Within HSE06+D3(BJ), a two-dimensional (2D) nanosheet of tin disulfide (two layers, turned 180°, S over Sn) is found to have a VBM depth below vacuum of 7.31 eV.

Within DFT-LDA, Bi2ScFeO6 (R3) (2 + 2 superlattice) is found to have a magnetization M of 0.50 μ_B/atom.

Within DFT (PBEsol), orthorhombic SnPbCSi (Pmm2) (3 + 3 superlattice) is found to have an E_f of 0.89 eV atom⁻¹.

HfSSe (P3m1) was studied in DFT-LDA, where its calculated bandgap equals 0.44 eV.

Within SevenNet-l3i5 (machine-learned potential), Ru2SiP (Pmc21) is found to have a compression modulus of 121 GPa.

trigonal AlBNAs (P3m1) was studied in DFT (PBEsol), where its E_f equals -0.60 eV atom⁻¹.

tetragonal CaSnF2I2 (P4mm) was studied in DFT-LDA, where its elastic constant C33 equals 29.81 GPa, its elastic constant C44 equals 16.35 GPa, its frequency of the highest optical mode at Γ in the computed cell equals 304.8 cm⁻¹ and its Poisson's ratio (Voigt–Reuss–Hill average) equals 0.265.

A two-dimensional (2D) nanosheet of Bi2SeTe2 (two layers, parallel, Te over Te) was studied in DFT-LDA (remark: doubtful), where its VBM depth below vacuum equals 5.80 eV.

ZrWSn2S8 (C2/m) was studied in DFT (PBEsol) (remark: doubtful: it includes the strain energy of another functional's geometry), where its E_f equals -0.68 eV atom⁻¹.

SrGaSi (Pmna) (2 + 2 superlattice) was studied in PET-OMat-S (machine-learned potential), where its E_f equals -0.42 eV atom⁻¹.

Within rVV10, orthorhombic Ge2SSe (Pmc21) is found to have an E_f of -0.34 eV atom⁻¹.

tetragonal Li2MgAg (P4/mmm) (1 + 1 superlattice) was studied in SevenNet-0 (machine-learned potential), where its G_VRH equals 9.45 GPa, its E_VRH equals 25.80 GPa and its Poisson's ratio (Voigt–Reuss–Hill average) equals 0.365.

CuAu-type silver indium sulfide was studied in DFT-LDA, where its E_f equals -0.51 eV atom⁻¹.

A two-dimensional (2D) nanosheet of bismuth telluride (two layers, parallel, Te over Te) was studied in HSE06@PBE, where its electron affinity χ equals 4.10 eV.

Within r2SCAN+D3(BJ), a two-dimensional (2D) nanosheet of gallium(II) sulfide (two layers, parallel, S over Ga) is found to have an interlayer binding energy of the bilayer of 0.261 J m-2.

Within PBE+D3(BJ), a two-dimensional (2D) nanosheet of niobium disulfide (two layers, turned 180°, S over S) is found to have an E_vac − EF of 6.07 eV.

Within MACE-MPA-0 (machine-learned potential), rhombohedral MgZnSnSiO6 (R3) (1 + 1 superlattice) is found to have a G_VRH of 100.8 GPa, an E_VRH of 258.1 GPa, an elastic constant C11 of 353.2 GPa, an elastic constant C12 of 135.3 GPa, an elastic constant C13 of 123.2 GPa and an elastic constant C33 of 294.7 GPa.

A sheet of MnBi2Te4 (two layers, parallel, Te over Te) was studied in DFT-LDA, where its magnetization M equals 0.71 μ_B/atom.

Within DFT (PBE), L10 NiPd (1 + 1 superlattice) is found to have a volumetric mass density of 10.36 g/cm3, a mean NN distance of 2.631 Å, a unit cell dimension a of 2.709 Å, a lattice parameter c of 3.608 Å, an average distance from Pd to its 12 nearest neighbors of 2.657 Å and an average distance from Ni to its 12 nearest neighbors of 2.657 Å.

A two-dimensional (2D) nanosheet of cobalt ditelluride was studied in MS2, where its E_vac − EF equals 5.38 eV.

Within PBE+D3(BJ), a two-dimensional (2D) nanosheet of lead iodide (two layers, parallel, I over Pb) is found to have an electron affinity χ of 3.79 eV.

monoclinic Cd3ZnS2Te2 (Pm) was studied in PET-MAD-S 1.6 (machine-learned potential), where its average volume per atom equals 28.4 Å³/atom.

Mg4ZnCdAs4 (P-4m2) (1 + 1 superlattice) was studied in PET-OMat-S (machine-learned potential), where its average volume per atom equals 21.1 Å³/atom.

A two-dimensional (2D) nanosheet of zirconium disulfide was studied in DFT (PBE), where its VBM depth below vacuum equals 6.35 eV.

monoclinic Zr2TaNbN4 (P21/m) (2 + 2 superlattice) was studied in r2SCAN meta-GGA, where its average DOS within approximately ±0.4 eV of the Fermi level equals 0.335 states/eV per atom.

Within DFT (PBE), triclinic Ge2SnSiO8 (P1) (1 + 1 superlattice) (remark: doubtful: it includes the strain energy of another functional's geometry) is found to have an E_f of -1.79 eV atom⁻¹.

A two-dimensional (2D) nanosheet of bismuth sulfide (two layers, parallel, S over a deeper S) was studied in LDA (VWN), where its calculated smallest valence-to-conduction band gap at the same k-point equals 0.713 eV.

A sheet of SnSSe (two layers, parallel, Se over Se) was studied in PBE+D3(BJ), where its interlayer binding energy of the bilayer equals 0.329 J m-2.

A two-dimensional (2D) nanosheet of VPO3 (two layers, parallel, O over a deeper O) was studied in HSE06 hybrid DFT (remark: doubtful), where its largest on-site spin moment equals 2.327 Bohr magnetons.

hexagonal LaYBr6 (P-6) was studied in DFT (PBEsol), where its average volume per atom equals 29.0 Å³/atom.

trigonal NaBiTeSe (P3m1) (4 + 4 superlattice) was studied in DFT (PBE), where its volumetric mass density equals 4.726 g/cm3, its mean NN distance equals 2.869 Å, its unit cell dimension a equals 5.174 Å, its lattice parameter c equals 26.58 Å, its average distance from Te to its 4 nearest neighbors equals 3.046 Å and its average distance from Se to its 4 nearest neighbors equals 2.957 Å.

Within DFT-LDA, trigonal CdNiO2 (P3m1) is found to have a unit cell dimension a of 3.255 Å, a lattice parameter c of 5.521 Å, a volumetric mass density of 6.659 g/cm3, a mean NN distance of 1.950 Å and an average distance from Ni to its 4 nearest neighbors of 1.917 Å.